Simulation summary

At the ωB97M-V//r²SCAN+rVV10 level, the reaction O-Hf(NEtMe)3* + NH2 → O-Hf(NEtMe)2(NMeCHMe)* + NH3 (hydrogen abstraction by a radical; following O-H* + Hf(NEtMe)4 → O-Hf(NEtMe)3* + HNEtMe; the grafted Hf is bonded to one O and one OH of the surface) on α-cristobalite SiO2(101) with 4.9 single silanols per nm² (1.63 nm² cell) (remark: not checked against measurements) shows a ΔE_ads before reaction (negative if bound) of 0.01 eV, a reaction energy with both reactants and products at infinite separation of -0.83 eV, an energy of the adsorbed products relative to the separated reactants, before desorption of -0.96 eV and an E_des of the gaseous product of 0.13 eV.
According to HSE06-D3(BJ)//r²SCAN+rVV10, the reaction PCl3(g) → PCl2* + Cl* (dissociative adsorption; the two halves go to opposite ends of two neighbouring dimers) at whichever two nearby dimer atoms give the lowest path (bare Si and bare Si) on unpassivated, adsorbate-free Si(001) surface, 2×1 (A = 2.36 nm² per surface cell) (remark: not checked against measurements) has a ΔE_ads before reaction (negative if bound) of -1.19 eV, a reaction energy with the separated reactants as the zero of energy, to the product of -3.05 eV and a reaction energy relative to the separated reactants, product at the best site found of -3.31 eV.